First-principles data

Task: estimate the GGA-PBEsol result for a two-dimensional crystal of BiP2V3C6 (remark: doubtful).
Answer: ionization potential 5.8 eV

Task: estimate the GGA-PBEsol result for trigonal Ge3SSeTe (No. 156) (remark: without LO-TO splitting).
Answer: highest zone-center phonon frequency 217 cm⁻¹

Q: What does GGA-PBEsol give for CrB-type calcium monosilicide (No. 63) (remark: doubtful)?
A: The mean Fermi velocity is 3.463 10⁵ m/s.

Q: What does GGA-PBE give for the (100) facet of tetragonal Sr4As2O (No. 139) (12.2 Å film)?
A: The surface energy is 0.7 J/m².

Task: estimate the GGA-PBE result for monoclinic AuAlAsBr (No. 9) (remark: doubtful: it includes the strain energy of another functional's geometry).
Answer: formation energy -0.4 eV per atom

Task: estimate the GGA-PBEsol result for the (0001) facet of dhcp cobalt (9.9 Å film).
Answer: net magnetic moment 1.6 μB per atom

Q: What does LDA give for a sheet of HfTaSe4 (C2/m) (2 layers) (remark: doubtful)?
A: The density of states within about 0.2 eV of the Fermi level is 0.396 states/eV per atom.

Q: What does r²SCAN+D3(BJ) give for a neutral vacancy on the nitrogen sublattice (VN) (site 2 of 8) in triclinic Ge4SnSiN8 (No. 1) (28-atom cell) (remark: doubtful)?
A: The calculated widest gap near the Fermi level is 0.446 eV.